First-principles data

HSE06 on r2SCAN geometries gives an O atom (bonded to 1 Ga and 3 Zn; 3.24 Å from the defect) at an O vacancy holding two H (charge 0; as two H on metals; the missing O was bonded to 2 Ga and 1 Zn; nearest metals Ga at 1.8 Å, Ga at 1.9 Å, Zn at 2.4 Å, Zn at 2.6 Å and Ga at 3.4 Å) in amorphous Ga-Zn mixed oxide with a molar Ga-to-Zn ratio of 1:1 (remark: such values missed their lab check; a learned potential made the glass; includes a lasting rearrangement of the glass) a ¹⁷O quadrupolar coupling constant C_Q of 1.70 MHz. rev-vdW-DF2 on r2SCAN+rVV10 geometries gives one Br atom on free-standing monolayer 1H-MoS2 with a double S vacancy spanning both faces at minimum separation (remark: barely checked against measurements) a binding energy Eb at the lowest-energy site (with respect to the isolated atom, positive for binding) of 3.06 eV, an adsorption energy referenced to ½ Br2, at the deepest site of -1.82 eV and a deepest-site energy referenced to an adatom on the defect-free sheet of -2.23 eV. LAK on r2SCAN geometries gives a Zn atom (bonded to 4 O; 2.77 Å from the defect) at an O vacancy holding one H (charge -1; as H on metal; the missing O was bonded to 1 Ga and 3 Zn; nearest metals Zn at 1.7 Å, Ga at 1.9 Å, Zn at 1.9 Å, Zn at 2.0 Å and Zn at 3.5 Å) in amorphous Ga-Zn mixed oxide with a molar Ga-to-Zn ratio of 1:2 (remark: such values missed their lab check; a learned potential made the glass; it may ionize in a larger cell; metals trap two of the electrons, and in HSE06 such forms are almost never as stable as charge +1) a ⁶⁷Zn C_Q of 13.9 MHz. hybrid DFT (HSE06) gives the gold-gallium pair (AuSi–GaSi) in diamond cubic silicon in #227 (charge -1, spin 1/2, about Cs symmetry, nucleus: Si with 4 Si at 2.32 to 2.36 Å, 4.69 Å from the atom with the most spin, mean of 2 alike) (remark: the isotropic part lacks core polarization) an isotropic hyperfine constant a(²⁹Si) of -13.9 MHz and a silicon-29 dipolar hyperfine coupling constant (A∥ − A_iso)/2 of -2.49 MHz. RPBE on r2SCAN+rVV10 geometries predicts that one zirconium atom on an unsupported 1T-TiS2 monolayer with two sulfur vacancies, one on each side, at the closest possible distance (remark: not checked against measurements; the empty opening is metastable; at its deepest site the atom has taken the place of one Ti, which it pushed off; a lower state that displaces an atom of the sheet isn't counted) has an Eb for penetration through the sheet, from the most stable site of 1.68 eV. harmonic transition-state theory on RPBE//rev-vdW-DF2 gives CH3CHC(a) → CH2CHC(a) + H(a) on the Rh(100) facet a lg(k_fwd/s⁻¹) at 200 °C of 6.2, a lg(k_fwd/s⁻¹) at 300 °C of 7.3, a lg(k_fwd/s⁻¹) at 400 °C of 8.1 and a lg(k_rev/s⁻¹) at 300 °C, site-normalised, unit coverages of 7.7. DFT (LDA) predicts that a (110)-oriented SrTiO3/SrZrO3 perovskite superlattice (period of 3 + 1 cation layers, stress-free P21 structure, a ≤ b in pseudocubic notation) (remark: not checked against measurements; omits the quantum motion that keeps real SrTiO3 non-polar) has an average Ti polar off-centering along a of 0.000 angstrom, a mean Ti polar displacement ⟨ub⟩ of 0.000 angstrom and a mean Ti polar displacement ⟨uc⟩ of 0.105 angstrom. r2SCAN ΔSCF on r2SCAN+rVV10 geometries gives a surface Ni atom (bonded to H and 4 Si, and to Si of the adsorbate; 0.2 Å above the adsorbate-free surface's top heavy atom) beside intact adsorbed SiH2(NEt2)2 on clean (010)-oriented NiSi surface (Pnma convention, b shorter than a and c) (coverage = 0.44/nm2) (remark: its lab check passed, but had no case like this; the thin slab distorts; the surface is metastable, as it has a lower form; its calibration, in a metal, may not carry over) a Ni 2p3/2 BE (vs. EF, one-point calibration to experiment) of 853.75 eV. r2SCAN+rVV10 gives wurtzite ZnO with 8.33% Na and 8.33% Sc on the cation sublattice (σ = 0, Zn40Na4Sc4O48 SQS (one configuration), lowest path found for P reversal of 48 f.u., no constraint on the path) (remark: not checked against measurements; its saddle is one of uniform reversal) a ferroelectric switching barrier of 45.7 meV per formula unit. DD-r2SCAN gives vanadium (V, which isn't a vacancy) on Si's site in Si2N2O in Cmc21 (net spin 0 μB at charge +1 and 1 μB at charge 0) (remark: such values missed their lab check) a FWHM at 0 K of the luminescence from electron capture by a centre of charge +1 of 0.65 eV and a PL band width W(0 K) for hole capture by the 0 state of 0.63 eV. RPBE//rev-vdW-DF2 gives the reaction Ru(cymene)(tmm)* → Ru(cyclo[C(C(CH3)2)CHCHC(CH3)CHCH])(tmm)* + H* on Ru(0001) precovered with 3.8 NH per nm² (1.59 nm² cell, cymene: p-cymene, tmm: trimethylenemethane) (remark: the reactant is unbound in this method, so this means little) an Ea from the adsorbed reactant of 0.51 eV. transition-state theory with Eckart tunneling on PBE0-D3(BJ)//ωB97X-D3(BJ) predicts that the gas-phase protolysis MoI4 + N2H4 → Mo(NH2NH)I3 + HI (remark: the same calculation in ωB97M-V missed its lab check on rates) has a log10 of the bimolecular rate constant in cm³/(molecule·s) at 100 °C (high-pressure limit) of -11.6, a log10 of the bimolecular rate constant in cm³/(molecule·s) at 200 °C (high-pressure limit) of -12.1, a log10 of the bimolecular rate constant in cm³/(molecule·s) at 300 °C (high-pressure limit) of -12.3 and a log10 of the bimolecular rate constant in cm³/(molecule·s) at 400 °C (high-pressure limit) of -12.5. DFT (r2SCAN) gives an ordinary Ga–O bond near the interface between the Al2SiO5 film and the GaN(0001) surface (0.1 Å into the amorphous Al2SiO5 from interface 1, the Ga face, (0001), of GaN against Al2SiO5, total charge 0, reaction: Ga-O + H2 → Ga-H + H-O) (remark: one path at one site in one model; not checked against measurements) a formation energy of the initial state from the neutral site and gas-phase H2 of 0.88 eV and an ETS − E(site⁰) − E(H2, gas) of 2.09 eV. HSE06 (relaxed in HSE06) gives the N dopant at the O site of amorphous Ga-Zn-O with cation ratio Ga:Zn = 2:1 (on a host O site, original nearest neighbours Ga (1.80 Å), Ga (1.84 Å) and Zn (2.13 Å)) (remark: a learned potential made the glass; not checked against measurements, and a related check on crystals missed; one site in one model) a (+/−) CTL above the VBM of 1.46 eV. DD-r2SCAN predicts that a rhenium substitutional on tungsten (ReW) in 2H-tungsten diselenide (overall spin moment 1 μB when the defect charge is 0, 0 μB when it is -1) (remark: such values missed their lab check) has a vertical photoionisation energy for electron release from charge state -1 of 0.23 eV and a classical (Franck-Condon) emission energy for radiative hole capture at charge -1 of 1.22 eV. DFT (r2SCAN) predicts that palladium diffusing by the vacancy mechanism in Nb4N3 in #139 (on the Nb sublattice, in a pair with one Nb vacancy) (remark: this method missed its lab check) has an activation energy of diffusion at a fixed vacancy concentration of 3.25 eV. r2SCAN with HSE06 band edges predicts that a lead substitutional on aluminum (PbAl) in ordered AlSb0.125As0.875 in #216 (ordered-alloy host, Wyckoff position 16e, coordinated by 4 As atoms (mean bond length 2.48 Å)) (remark: spin-orbit coupling matters here, and is left out; a charge may not be stable; this method missed its lab check) has an acceptor ionization energy (0/−) of 1.65 eV and a (0/−) CTL below the CBM of 0.00 eV. rev-vdW-DF2 predicts that the band of the skeletal bend at N bonded to two C and Si (mixed with the torsion of CH3 bonded to C; skeletal bend at CH2 bonded to C and N; the lower in wavenumber of 2 such; one mode per cell) at the reacting site before the step O-H* + O-SiH2(NEt2)* → (O)2SiH2* + HNEt2 (earlier: SiH2(NEt2)2 binds at O-H and loses NEt2 as HNEt2) on a-InGaZnO4 terminated by OH at an areal density of 6.9 nm⁻² (cell area 1.2 nm²) (remark: such values missed their lab check in r2SCAN+rVV10; one small patch, and a learned potential made the glass) has a harmonic vibrational wavenumber ν̃ of 301 cm-1. r2SCAN on r2SCAN+rVV10 geometries gives an F atom (bonded to Mo; F-Mo 1.83 Å; one of 2 alike) of intact adsorbed MoF6 on (010) β-Ga2O3 hydroxylated to 5.8 bridging and 5.8 terminal OH/nm² (coverage = 0.73/nm2) (remark: at best metastable, as a reacted form is lower; a bond of the surface opens; less sure, as electrons probably drifted into a level that the hole pulls down) a net Bader charge of the core-ionized fluorine atom, core-hole charge included of 0.05 e and an increase in the adsorbate's Bader electron population with the core hole (an overestimate of the charge transfer) of 0.45. DD-PBE0 on HSE06 geometries predicts that the copper-sulfur pair (CuZn–SO) in wurtzite zinc oxide (charge 0, spin 1/2, about Cs symmetry, nucleus: Zn with 3 O at 1.96 Å and 1 S at 2.25 Å, 3.66 Å from the atom with the most spin, mean of 2 alike) (remark: the isotropic part lacks core polarization) has an isotropic hyperfine coupling constant of ⁶⁷Zn of -2.27 MHz and an axial hyperfine parameter b(⁶⁷Zn) (where A∥ = a + 2b) of -0.21 MHz. G0W0@ωB97X-D3(BJ)//ωB97X-D3(BJ) predicts that gaseous SbFCl (name: chlorofluoroantimony) (remark: not checked against measurements) has an ionisation energy of occupied level 13, counted from the highest, degenerate levels grouped of 25.3 eV and an ionisation energy of occupied level 14, counted from the highest, degenerate levels grouped of 35.8 eV. rev-vdW-DF2 on r2SCAN+rVV10 geometries gives isolated Sr atom on defective free-standing ML 1T-SnS2 (one V_S, upper S sublayer) (remark: the same calculation in r2SCAN+rVV10 missed its lab check; a lower state that displaces an atom of the sheet isn't counted) an energy relative to an adatom on the pristine sheet at its deepest site of -0.75 eV. ωB97M-V/SMD//B3LYP-D4 gives the aqueous oxidation of the Ge-Ge bond of GeH2(GeH3)-GeH3 (a cluster model of germanium) by H2O2 (3 further explicit waters, etchant at 1 mol/L, one-step oxidation) (remark: this method missed its lab check; ωB97M-V's barriers for Ge and SiGe are far above those from measured etch rates) a common logarithm of the transition-state theory (TST) rate per bond per second in 1 molar etchant at 25 °C of -18.2 and an Eyring log(k2/M⁻¹ s⁻¹) per bond at 25 °C and infinite dilution of -18.2. r2SCAN+rVV10 predicts that a loss peak (mostly the O-H stretch of weakly hydrogen-bonded OH bonded to Si; the higher in wavenumber of 2 such) in the infrared difference spectrum (after less before, reacting groups only, field normal to the surface, 20 cm-1 line width) of the step O-H* + HfI4 → O-HfI3* + HI on α-cristobalite SiO2(101) with 4.9 single silanols per nm² (1.6 nm² cell) (remark: such values missed their lab check in r2SCAN+rVV10; the product may have lower forms) has a harmonic vibrational wavenumber ν̃ of 3771 cm-1. one-shot HSE06 on r2SCAN+rVV10 orbitals and geometries predicts that a freestanding anatase (I41/amd) TiO2 (101) slab with 6 cation layers (p(2×1), clean surfaces, 1 Al on Ti sites plus 1 H interstitial per 39 Å², dopants one cation layer below the surface) (remark: the same calculation in r2SCAN+rVV10 missed its lab check) has an energy of segregation from the centre of the film (negative if exothermic) of -0.102 eV per Al. hybrid DFT (HSE06) predicts that missing O atom with 2 H atoms added, near the boundary of amorphous ZrO2 on amorphous Al2O3 (0.1 Å into the a-Al2O3 from interface 1) (remark: one site in one model; this method missed its lab check) has an isotropic hyperfine coupling constant A_iso of the 91Zr nucleus with the most spin density, charge state +1 of 47.9 MHz. DFT (r2SCAN) predicts that O on F's site next to a vacancy of F in CaF2 in Fm-3m (charge -1, C2v symmetry) has a ⟨d(O–Ca)⟩ over 4 Ca neighbors of the defect O of 2.222 angstrom and a net μ_spin of 1 μB. ωB97M-V//ωB97X-D3(BJ) predicts that the gas-phase dissociation YH(OiPr)2⁺ (rearranged) → Y(OiPr)2⁺ + H (remark: not checked against measurements) has an energy of dissociation at 0 K of 1.14 eV. DFT (r2SCAN) gives an In atom (bonded to 6 O; 3.92 Å from the defect) (the lower in shift of 2 such) at interstitial H (charge -1; as H on metal; nearest metals Zn at 1.7 Å, In at 1.9 Å, In at 2.2 Å, In at 2.8 Å and In at 3.2 Å) in amorphous In-Ga-Zn-O (In:Ga:Zn = 3:1:2) (remark: not checked against measurements; a learned potential made the glass; usually not the lowest form at this charge; without the cell's charged background, about 0.2 eV higher per unit of positive charge; with the core hole its sign may differ) an initial-state In 1s core-level shift (CLS) from the mean In binding energy in the defect-free film of -0.16 eV and an initial-state In 1s core-level binding energy shift relative to the same atom in the defect-free structure of 0.05 eV. HSE06 on r2SCAN geometries predicts that an In atom (bonded to 5 O; 2.97 Å from the defect) at interstitial H (charge -1; as H on metal; nearest metals In at 1.8 Å, In at 2.2 Å, In at 2.8 Å, In at 3.0 Å and In at 3.3 Å) in amorphous In-Zn mixed oxide with a molar In-to-Zn ratio of 5:1 (remark: such values missed their lab check, which had only other elements; a learned potential made the glass; the structure isn't a minimum in HSE06; usually not the lowest form at this charge) has a ¹¹⁵In NMR quadrupolar coupling parameter C_Q of 165 MHz. G0W0@ωB97X-D3(BJ)//ωB97X-D3(BJ) predicts that gaseous RuCp(CO)2 (name: dicarbonyl(cyclopentadienyl)ruthenium) (remark: not checked against measurements) has an ionisation energy of occupied level 1, counted from the highest, degenerate levels grouped of 7.2 eV, an ionisation energy of occupied level 2, counted from the highest, degenerate levels grouped of 8.1 eV, an ionisation energy of occupied level 3, counted from the highest, degenerate levels grouped of 8.5 eV, an ionisation energy of occupied level 4, counted from the highest, degenerate levels grouped of 8.7 eV, an ionisation energy of occupied level 5, counted from the highest, degenerate levels grouped of 9.1 eV and an ionisation energy of occupied level 6, counted from the highest, degenerate levels grouped of 9.4 eV. B3LYP-D4/C-PCM predicts that the third intermediate in the aqueous cleavage of the Si-N bond of SiF3-NHSiH3 (a cluster model of silicon nitride) by F⁻ (6 further explicit waters, etchant at 1 mol/L, associative path; at this point: adduct) has an interatomic distance r(Si-N) for the bond to the departing group of 1.960 angstrom, a new-bond length d(Si–O) of 1.819 angstrom and an angle subtended at the central atom by the added group and the leaving group of 90 deg.